formula, space group, system, functional, result
CsIF6, "R-3, #148", "(11-20)-oriented surface, 4.1 Å slab", GGA-PBEsol, IP 7.41 eV
alpha-Ti, P63/mmc, "Cd substituting for Ti, 1 in 36", r²SCAN, "a 2.935 angstrom; cell length c 4.656 angstrom; ⟨dNN⟩ (dopant site, 12-fold coordination) 2.929 angstrom; relative variation of the volume per atom 0.387 %"